## 4H-SiC, O–Mg complex (O_{C}–Mg_{Si}), 4H polytype, charge +1, spin 1/2, on the hexagonal site of C and the quasi-cubic site of Si, about C1 symmetry, nucleus: C with 4 Si at 1.88 to 1.90 Å, 2.89 Å from the atom with the most spin, the lower in isotropic coupling's size of 2 such
HSE06 results
smallest-magnitude principal value of the ¹³C hyperfine tensor: 7.12 MHz
middle principal component of the carbon-13 HFC tensor (ordered by magnitude): 7.24 MHz
A(¹³C) principal value (largest in magnitude): 27.1 MHz
core polarisation term of the ¹³C isotropic HFCC: -7.14 MHz

## C (space group Fd-3m, no. 227), Ag substitutional, charge -1, spin 1, about C3v symmetry, nucleus: C with 4 C at 1.50 to 1.57 Å, 2.56 Å from the atom with the most spin, mean of 6 alike
HSE06 results
smallest-magnitude principal value of the ¹³C hyperfine tensor: -6.44 MHz
middle principal component of the carbon-13 HFC tensor (ordered by magnitude): -7.62 MHz
A(¹³C) principal value (largest in magnitude): -8.65 MHz
core polarisation term of the ¹³C isotropic HFCC: 0.82 MHz